DFT results

According to r2SCAN ΔSCF, an O atom (neighbours Zn at 1.89 Å (which has 4 O), Zn at 1.94 Å (4 O), In at 2.02 Å (6 O); 3.25 Å from the defect) at an O vacancy holding one H (charge -1; as H on metal; the missing O was bonded to 2 In and 1 Ga; nearest metals Ga at 1.7 Å, In at 2.1 Å, Zn at 2.7 Å, In at 3.4 Å and Zn at 3.5 Å) in In-Ga-Zn oxide (amorphous, 4:2:3 metal atomic ratio) (remark: not checked against measurements; a learned potential made the glass; it may ionize in a larger cell; metals trap two of the electrons, and in HSE06 such forms are almost never as stable as charge +1; includes a lasting rearrangement of the glass; without the cell's charged background, about 0.2 eV higher per unit of positive charge) has a ΔEB(O 1s) with respect to the pristine-film O average of -1.24 eV.